Calculations on AlAsGa4P4 (space group I-4m2) with PET-OMAD-S (machine-learned potential) (remark: without LO-TO splitting) yield a top optical phonon of 443 cm⁻¹.
With PET-OMAD-S (machine-learned potential), we obtain for SrAuCuSi2 (space group I-4m2) a bulk modulus of 91 GPa.